Formula; System; Theory; Remark; min. O-La bond distance [Å]; O-La bond length (max) [Å]
hydroxylated hexagonal La2O3(0001) with a surface OH concentration of 10.0 × 10¹⁴ cm⁻²; "surface O atom (bonded to 5 La; 3.3 Å below the adsorbate-free surface's top heavy atom) beside reacted Cl2 (split into 2 × Cl (on La)), at a coverage of 0.83/nm²"; r2SCAN+rVV10; "one of several forms of this termination; the surface is metastable, as it has a lower form; other products may be lower"; 2.41; 3.03